Within DFT-r2SCAN, La₂CuNbO₆ (space group P2₁/c) is found to have a mass density of 6.44 g cm⁻³, an energy relative to competing phases of 93 meV/atom and an atomisation energy per atom of 6.50 eV/atom. Within DFT-r2SCAN, CaRh2Si2 (space group I4/mmm) is found to have a mass density of 6.04 g cm⁻³, an energy relative to competing phases of -115 meV/atom, an atomisation energy per atom of 5.51 eV/atom and a DOS at the Fermi level of 0.28 per eV per atom. In experiments on TiN (Fm-3m), the density is 5.43 g/cm³ (face-centred cubic) and the cohesive energy is 6.62 eV per atom (NaCl type). TiN was studied in DFT-r2SCAN, where its mass density equals 5.42 g cm⁻³, its atomisation energy per atom equals 6.68 eV/atom and its DOS at the Fermi level equals 0.41 per eV per atom. SrCu₄As₂ (space group R3̄m) was studied in DFT-r2SCAN, where its mass density equals 6.93 g cm⁻³, its energy relative to competing phases equals 28 meV/atom, its atomisation energy per atom equals 3.71 eV/atom and its DOS at the Fermi level equals 0.21 per eV per atom. Within DFT-PBE, Ba₂WMo₃P₄ (space group P4₂/mcm) is found to have a mass density of 6.88 g cm⁻³, an atomisation energy per atom of 5.14 eV/atom and a DOS at the Fermi level of 0.61 per eV per atom. BaIr2Al9 (space group P6/mmm) was studied in DFT-r2SCAN, where its mass density equals 5.45 g cm⁻³, its energy relative to competing phases equals -33 meV/atom, its atomisation energy per atom equals 4.68 eV/atom and its DOS at the Fermi level equals 0.13 per eV per atom. K₃MoO₄(OH) (space group Cc) was studied in DFT-r2SCAN, where its mass density equals 2.87 g cm⁻³, its energy relative to competing phases equals 10 meV/atom and its atomisation energy per atom equals 4.49 eV/atom. Within DFT-r2SCAN, Pd₆InPo (space group P4/mmm) is found to have a mass density of 11.88 g cm⁻³, an energy relative to competing phases of 20 meV/atom, an atomisation energy per atom of 3.96 eV/atom and a DOS at the Fermi level of 0.49 per eV per atom. Within DFT (LDA), ReAlSi (space group Cmcm) is found to have a mass density of 10.14 g cm⁻³. NaMgPtSn (space group F4̄3m) was studied in DFT-r2SCAN, where its mass density equals 8.20 g cm⁻³, its atomisation energy per atom equals 3.42 eV/atom and its DOS at the Fermi level equals 0.313 per eV per atom. Zn₄S₃ (space group P4̄3m) was studied in DFT-r2SCAN, where its mass density equals 4.47 g cm⁻³, its energy relative to competing phases equals 277 meV/atom and its atomisation energy per atom equals 2.67 eV/atom. Within DFT-r2SCAN, Zr6Cu16Al7 (space group Fm-3m) is found to have a mass density of 6.97 g cm⁻³, an energy relative to competing phases of -35 meV/atom, an atomisation energy per atom of 4.58 eV/atom and a DOS at the Fermi level of 0.39 per eV per atom. Within DFT-r2SCAN, MoAs (space group P6̄m2) is found to have a mass density of 8.79 g cm⁻³, an energy relative to competing phases of 38 meV/atom, an atomisation energy per atom of 4.52 eV/atom and a DOS at the Fermi level of 0.42 per eV per atom. Within DFT-r2SCAN, Ba2Cu7Se6 (space group Amm2) is found to have a mass density of 6.35 g cm⁻³, an energy relative to competing phases of 16 meV/atom, an atomisation energy per atom of 3.85 eV/atom and a DOS at the Fermi level of 0.32 per eV per atom. KY₂Ga₆ (space group P6/mmm) was studied in DFT-PBE, where its mass density equals 4.91 g cm⁻³, its energy relative to competing phases equals 38 meV/atom, its atomisation energy per atom equals 3.24 eV/atom and its DOS at the Fermi level equals 0.58 per eV per atom. CuGaI₄ (space group I4̄) was studied in DFT-r2SCAN, where its mass density equals 4.68 g cm⁻³, its energy relative to competing phases equals -28 meV/atom and its atomisation energy per atom equals 2.44 eV/atom. Within DFT-r2SCAN, Bi₂UO₆ (space group P3̄m1) is found to have a mass density of 9.99 g cm⁻³, an energy relative to competing phases of 22 meV/atom and an atomisation energy per atom of 5.21 eV/atom. half-Heusler TiPtSn was studied in r2SCAN+rVV10, where its mass density equals 10.23 g cm⁻³, its energy relative to competing phases equals -244 meV/atom and its atomisation energy per atom equals 5.77 eV/atom. K₂BeO₂ (space group P2₁/c) was studied in r2SCAN+rVV10, where its mass density equals 2.55 g cm⁻³ and its atomisation energy per atom equals 4.33 eV/atom. Measurements on BaFeO3 (perovskite type) find a density of 6.303 g/cm³ (X-ray cell volume). Within r2SCAN+U, BaFeO3 (space group R3m) is found to have a mass density of 6.08 g cm⁻³. Within r2SCAN+rVV10, SrY₄Pt₄Au (space group Cmcm) is found to have a mass density of 10.21 g cm⁻³, an energy relative to competing phases of 44 meV/atom, an atomisation energy per atom of 5.93 eV/atom and a DOS at the Fermi level of 0.69 per eV per atom. PrBiO₃ (space group P3m1) was studied in DFT-r2SCAN, where its mass density equals 8.34 g cm⁻³. CaYPd₆ (space group P4/mmm) was studied in DFT-r2SCAN, where its mass density equals 9.29 g cm⁻³, its energy relative to competing phases equals 25 meV/atom, its atomisation energy per atom equals 4.55 eV/atom and its DOS at the Fermi level equals 0.64 per eV per atom. In the lab, TlF (Pbcm) shows a density of 8.2 g/cm³ and a cohesive energy of 582 kJ/mol (heats of formation). TlF (space group Pbcm) was studied in r2SCAN+rVV10, where its mass density equals 9.07 g cm⁻³ and its atomisation energy per atom equals 3.51 eV/atom. Th₂TcCuSb₄ (space group P4̄m2) was studied in DFT-PBEsol, where its mass density equals 9.85 g cm⁻³ and its DOS at the Fermi level equals 0.90 per eV per atom. Within DFT-r2SCAN, CoBe₃Al₂ (space group Pmna) is found to have a mass density of 3.76 g cm⁻³, an energy relative to competing phases of 39 meV/atom, an atomisation energy per atom of 4.16 eV/atom and a DOS at the Fermi level of 0.27 per eV per atom. Within DFT-r2SCAN, LuCo₂B₂C (space group I4/mmm) is found to have a mass density of 8.71 g cm⁻³, an energy relative to competing phases of 26 meV/atom, an atomisation energy per atom of 6.06 eV/atom and a DOS at the Fermi level of 0.44 per eV per atom. Within DFT-PBE, CsTc2P2 (space group I4/mmm) is found to have a mass density of 5.64 g cm⁻³, an energy relative to competing phases of 61 meV/atom, an atomisation energy per atom of 4.71 eV/atom and a DOS at the Fermi level of 0.90 per eV per atom. Within DFT-r2SCAN, PdTh₂N₂ (space group I4/mmm) is found to have a mass density of 9.79 g cm⁻³, an energy relative to competing phases of 88 meV/atom and an atomisation energy per atom of 6.60 eV/atom. Within DFT-r2SCAN, LiLaSb (space group F-43m) is found to have a mass density of 5.72 g cm⁻³, an atomisation energy per atom of 3.56 eV/atom and a DOS at the Fermi level of 0.483 per eV per atom. Within DFT-r2SCAN, SrAlH₄I (space group P1̄) is found to have a mass density of 2.83 g cm⁻³, an energy relative to competing phases of 35 meV/atom and an atomisation energy per atom of 2.89 eV/atom. LiGaTiS₄ (space group I4̄) was studied in DFT-r2SCAN, where its mass density equals 2.64 g cm⁻³, its energy relative to competing phases equals 125 meV/atom and its atomisation energy per atom equals 4.19 eV/atom.